SevenNet-0+D3(BJ) (machine-learned potential) predicts that AuAlSe2 [Pmn21] has a lowest ω_opt(Γ) (< 0 if imaginary) of 30.12 cm^-1.
PET-MAD-S 1.6 (machine-learned potential) predicts that orthorhombic TiMoSi2 [Pmn21] (remark: doubtful: it relaxed to a cell whose proportions differ from the given one's by over 8%) has a lowest ω_opt(Γ) (< 0 if imaginary) of 175.8 cm^-1.
MACE-MPA-0 (machine-learned potential) predicts that Ni2GaBi [Pmn21] has a lowest ω_opt(Γ) (< 0 if imaginary) of 64.24 cm^-1.
EAM (force field) gives TiMoFe2 [P4/mmm] a lowest ω_opt(Γ) (< 0 if imaginary) of 166.0 cm^-1.
PET-MAD-S 1.6 (machine-learned potential) predicts that PdAuSn8 [C222] has a lowest ω_opt(Γ) (< 0 if imaginary) of 42.15 cm^-1.
PBEsol gives tetragonal HfTi2N3 [I4/mmm] a lowest ω_opt(Γ) (< 0 if imaginary) of 162.6 cm^-1.
PET-MAD-S 1.6 (machine-learned potential) gives orthorhombic Ta2VSi6 [C222] a lowest ω_opt(Γ) (< 0 if imaginary) of 128.7 cm^-1.
PET-MAD-S 1.6 (machine-learned potential) gives monoclinic Hf4PtCd [C2/m] a lowest ω_opt(Γ) (< 0 if imaginary) of 14.19 cm^-1.
LDA gives ScCu2InO4 [P-3m1] a lowest ω_opt(Γ) (< 0 if imaginary) of 45.41 cm^-1.
PET-OMat-S (machine-learned potential) gives InGaNAs [P3m1] a lowest ω_opt(Γ) (< 0 if imaginary) of 71.22 cm^-1.
SevenNet-0 (machine-learned potential) predicts that ScInGa2O6 [P-3m1] has a lowest ω_opt(Γ) (< 0 if imaginary) of 91.15 cm^-1.
PET-OMat-S (machine-learned potential) gives orthorhombic AgCuAs2S2 [Pmn21] a lowest ω_opt(Γ) (< 0 if imaginary) of 19.52 cm^-1.